Calculations on cubic K4LaNp3O12 (space group Im-3m) with r2SCAN yield a volume per atom of 16.2 Å^3/atom.